1. AlPt5Ge (P4/mmm): DFT (r2SCAN) optical dielectric constant (real part, 633 nm) -4.4, dielectric loss factor ε″ at 633 nm wavelength 34